{"formula": "Mn2Ru5RhGa4", "sg": "Cm", "xc": "r2SCAN", "remark": "not the ground state", "volume per atom [A^3/atom]": 13.4}